Computed values

[r2SCAN+rVV10] Pa2N3Cl (C2/m), at 300 K: median group velocity vg of the heat carriers in the direction of maximum thermal conductivity = 2.1 km s⁻¹, median lifetime of heat-carrying phonons along the direction of highest thermal conductivity = 8.9 ps
[r2SCAN+rVV10] Ga2CrS4 (P-1, no. 2), temp. 300 K: median group velocity vg of the heat carriers in the direction of maximum thermal conductivity = 2.1 km s⁻¹, median lifetime of heat-carrying phonons along the direction of highest thermal conductivity = 13 ps
[r2SCAN] NaYS2 (sodium yttrium sulfide) (R-3m, no. 166), temp. 300 K: median group velocity vg of the heat carriers in the direction of maximum thermal conductivity = 2.1 km s⁻¹, median lifetime of heat-carrying phonons along the direction of highest thermal conductivity = 6.0 ps
[r2SCAN+rVV10] AcSI (R-3m, no. 166), temp. 600 K: median group velocity vg of the heat carriers in the direction of maximum thermal conductivity = 1.2 km s⁻¹, median lifetime of heat-carrying phonons along the direction of highest thermal conductivity = 9.9 ps
[r2SCAN+rVV10] Ba2Ag2NpS5 (C2/m, no. 12), temp. 300 K: median group velocity vg of the heat carriers in the direction of maximum thermal conductivity = 1.4 km s⁻¹, median lifetime of heat-carrying phonons along the direction of highest thermal conductivity = 8.2 ps
[r2SCAN] NdBi2O4I (P4/mmm, no. 123), temp. 600 K: median group speed of heat-carrying modes in the direction of poorest heat conduction = 1.8 km s⁻¹, median τph (heat carriers, lowest-κ direction) = 18 ps
[r2SCAN] Y2NCl3 (Pbcn, no. 60), temp. 300 K: median group speed of heat-carrying modes in the direction of poorest heat conduction = 2.2 km s⁻¹, median τph (heat carriers, lowest-κ direction) = 4.7 ps
[r2SCAN+rVV10] Cr2Se3S (P3m1), at 300 K: median group speed of heat-carrying modes in the direction of poorest heat conduction = 1.5 km s⁻¹, median τph (heat carriers, lowest-κ direction) = 74 ps
[r2SCAN+rVV10] BaGeS2 (P2_1/c, no. 14), temp. 300 K: median group speed of heat-carrying modes in the direction of poorest heat conduction = 1.1 km s⁻¹, median τph (heat carriers, lowest-κ direction) = 4.6 ps
[r2SCAN] K2ZrO3 (potassium metazirconate) (Pnma, no. 62), temp. 300 K: median group speed of heat-carrying modes in the direction of poorest heat conduction = 1.8 km s⁻¹, median τph (heat carriers, lowest-κ direction) = 2.2 ps
[r2SCAN] BaAuO2 (C2/m, no. 12), temp. 300 K: median group speed of heat-carrying modes in the direction of poorest heat conduction = 1.2 km s⁻¹, median τph (heat carriers, lowest-κ direction) = 15 ps
[r2SCAN] La2O2Te (lanthanum oxytelluride) (I4/mmm, no. 139), temp. 600 K: median group velocity vg of the heat carriers in the direction of maximum thermal conductivity = 1.8 km s⁻¹, median lifetime of heat-carrying phonons along the direction of highest thermal conductivity = 4.4 ps
[r2SCAN] Li3Al(BO3)2 (P-1, no. 2), temp. 600 K: median group speed of heat-carrying modes in the direction of poorest heat conduction = 2.2 km s⁻¹, median τph (heat carriers, lowest-κ direction) = 2.8 ps
[r2SCAN+rVV10] CoNb2S6 (P-1, no. 2), temp. 600 K: median group velocity vg of the heat carriers in the direction of maximum thermal conductivity = 2.6 km s⁻¹, median lifetime of heat-carrying phonons along the direction of highest thermal conductivity = 3.7 ps
[r2SCAN+rVV10] GeS (germanium(II) sulfide) (P6_3mc, no. 186), temp. 600 K: median group speed of heat-carrying modes in the direction of poorest heat conduction = 1.4 km s⁻¹, median τph (heat carriers, lowest-κ direction) = 1.4 ps
[r2SCAN+rVV10] YPS4 (yttrium thiophosphate) (P-1, no. 2), temp. 600 K: median group speed of heat-carrying modes in the direction of poorest heat conduction = 1.3 km s⁻¹, median τph (heat carriers, lowest-κ direction) = 11 ps